First-principles data

LuZr3N4 (space group Pm-3m, cubic); PBEsol; DOS within ~0.2 eV of E_F: 0.272 states/eV per atom; Voigt–Reuss–Hill shear modulus: 164.6 GPa; isotropic Young's modulus in the Voigt–Reuss–Hill (VRH) scheme: 405.3 GPa; C11: 529.9 GPa; C12: 111.7 GPa; C44: 140.2 GPa
RhCu4Al5 (space group P4/mmm); PBEsol; DOS within ~0.2 eV of E_F: 0.318 states/eV per atom
CSi7 (space group R3, rhombohedral); vdW-DF3-opt1; DOS within ~0.2 eV of E_F: 0.124 states/eV per atom
SrPdMg (space group P-6m2, hexagonal), constrained to the SrPdIn lattice; r²SCAN+SOC; DOS within ~0.2 eV of E_F: 0.424 states/eV per atom; average v_F: 6.678 10⁵ m/s